Cu2HgSiTeS3 (space group #8) by PET-OMAD-S (machine-learned potential) -> V/N 20.7 Å3/atom
Sc2TeSe (space group P4/mmm) by PET-OMat-S (machine-learned potential) -> V/N 23.3 Å3/atom
CdZnSiGeAs4 (space group #82) by r2SCAN -> V/N 23.3 Å3/atom
ZrSnSe3Te (space group #9) by rev-vdW-DF2 -> V/N 28.3 Å3/atom
Mg3Be3NiO8 (space group #12) by PBEsol+U -> V/N 8.1 Å3/atom
Ga3AlN2As2 (space group #8) by r2SCAN -> V/N 16.4 Å3/atom
Ta2Co12AlGa (space group I4/mmm) by PBEsol -> V/N 11.3 Å3/atom
Cs2IrClBr5 (space group #107) by PET-OMat-S (machine-learned potential) -> V/N 36.2 Å3/atom